Zr2CrCo3 in R-3m | r2SCAN | magnetisation: 0.67 T | spin polarisation at Fermi level: 4 %